Simulation summary

* monoclinic Ru$_{5}$Ni$_{3}$ (C2/m, monoclinic): SOGGA11 electronic DOS in a window of about ±0.4 eV centered on the Fermi energy 1.323 states/eV per atom
* monoclinic YNi$_{11}$Si (C2/m, monoclinic), neutral interstitial nitrogen, 26 atoms/cell: DFT (PBEsol) electronic DOS in a window of about ±0.4 eV centered on the Fermi energy 1.417 states/eV per atom, spin polarization ratio near the Fermi energy -10.77 %, highest spin moment of any atom 0.168 μ_B
* triclinic Au$_{3}$Ge$_{2}$ (P$\bar{1}$, triclinic), (1 0 0) face, t$_{film}$ = 19.5 Å: r2SCAN meta-GGA surface energy per unit area 0.56 J/m^2
* TaRuCoAl (F-43m), Ir substituting for Co, 1 in 8: DFT-LDA electronic DOS in a window of about ±0.4 eV centered on the Fermi energy 0.717 states/eV per atom, spin polarization ratio near the Fermi energy 12.10 %, net μ$_{spin}$ per cell 3.662 μ_B, highest spin moment of any atom 0.808 μ_B
* orthorhombic HfNb$_{2}$P (Cmcm, orthorhombic), hafnium-site titanium, 1 of 6 replaced: DFT (PBEsol) substitution energy 0.39 eV
* CaScSb (I4/mmm), (100) surface, 4.5 Å film: r2SCAN meta-GGA average nearest-neighbour interatomic distance 3.021 Å, distance between the top and bottom atomic planes of the slab 2.689 Å, closest atom–atom distance 2.929 Å
* KGeF3 (P21/m): DFT (PBEsol) lowest zone-center optical phonon frequency (negative if imaginary) 44.34 cm-1
* orthorhombic MgTeMoO$_{6}$ (P2$_{1}$2$_{1}$2, orthorhombic), nanosheet, number of layers: 1: HSE06 hybrid DFT CBM depth below vacuum 4.47 eV
* tetragonal RuB (I4$_{1}$md, tetragonal), (1 1 0) face, t$_{film}$ = 5.0 Å: optPBE-vdW work function φ 4.87 eV
* Mg5TiIr6, (001) film, about 13 Å thick ({110} on the underlying cubic axes), with In for the outermost Mg: DFT (PBEsol) average nearest-neighbour interatomic distance 2.619 Å, thickness excluding van der Waals radii 11.66 Å, d$_{NN}$ between a substituted site and the rest of the film 2.685 Å
* monoclinic Al$_{8}$PAs$_{5}$Sb$_{2}$ (Cm, monoclinic): HSE06 hybrid DFT computed largest eigenvalue gap in the neighborhood of the Fermi level 1.075 eV, computed HOMO-LUMO energy gap ΔE$_{HL}$ 1.075 eV
* hexagonal CrNi$_{3}$ (P6$_{3}$/mmc, hexagonal), neutral chromium vacancy, 24 atoms/cell: HSE06 hybrid DFT electronic DOS in a window of about ±0.4 eV centered on the Fermi energy 0.397 states/eV per atom, spin polarization ratio near the Fermi energy -22.97 %, net μ$_{spin}$ per cell 7.154 μ_B, highest spin moment of any atom 3.557 μ_B